- GdInPo2 (R-3m): r²SCAN+rVV10 minimum gadolinium–polonium bond distance d_min 3.20 Å, minimum indium–polonium bond distance d_min 3.42 Å